DFT results

| Compound | Symmetry | System | Functional | Remark | Result |
|---|---|---|---|---|---|
| Al₃Y | P6₃/mmc | v_Y-Clᵢ pair | r2SCAN meta-GGA | not checked against measurements | relative formation energy of Cl (most stable site = 0) under extreme Al-rich conditions, at which a native defect forms at no energy cost 0.00 eV; relative formation energy of Cl (most stable site = 0) under extreme Y-rich conditions, at which a native defect forms at no energy cost 4.37 eV; formation energy relative to the most stable Cl site, at the midpoint of the chemical potential range 2.01 eV |
| platinum monosilicide | Pnma | point defect Clᵢ, having pushed one Pt off its site | r2SCAN meta-GGA | not checked against measurements; the crystal distorts easily, so it may depend on the cell; may depend on the cell's size | relative formation energy of Cl (most stable site = 0) under extreme Pt-rich conditions, at which a native defect forms at no energy cost 2.76 eV; relative formation energy of Cl (most stable site = 0) under extreme Si-rich conditions, at which a native defect forms at no energy cost 2.36 eV; formation energy relative to the most stable Cl site, at the midpoint of the chemical potential range 2.48 eV |